{"formula": "CaGeLi2", "sg": "#225", "xc": "MACE-MPA-0 (machine-learned potential)", "E_form [eV per atom]": -0.4}